DFT results

At the GGA-PBEsol level, KLaHfPbO6 (F-43m) (remark: doubtful) shows a directional harmonic mean hole mass ⟨1/m_h*⟩⁻¹ of 1.369 m₀.